Computed values

DFT-HSE06 predicts that chlorine incorporated on the sulfur sublattice in Y6ZnTe3S2 (C2/m, monoclinic) (1/6 substitution) has a density of states within about 0.4 eV of the Fermi level of 0.339 states/eV per atom.
r²SCAN+SOC predicts that LaGa2Si2 (P-3m1, trigonal) has a computed band gap of 0.00 eV.
PET-OMat-S (machine-learned potential) predicts that chlorine incorporated on the sulfur sublattice (next to 1 Ag, 2 Y and 1 Zr) in YAgZrS4 (Imma, orthorhombic) (1/16 substitution) has a substitution energy of -0.71 eV.
SevenNet-0 (machine-learned potential) predicts that La2Ag2O5 (C2/m) (remark: without LO-TO splitting) has a top optical phonon of 461 cm-1.
r²SCAN+rVV10 gives Pb4CdS5 (I4/m, tetragonal) a mean electron mass of 0.22 m_e.
DFT-r2SCAN predicts that the (100) surface of LiAgSO4 (I-4) (5.1 Å film) has an ionization energy of 6.82 eV.
WC predicts that HgZn4Te5 (I-4m2, tetragonal) has a hole mass (harmonic mean over directions) of 0.143 m_e.
DFT-PBEsol gives a neutral As vacancy (site 4 of 4) in a sheet of GeAs2 (48-atom cell) an electron affinity of 4.78 eV.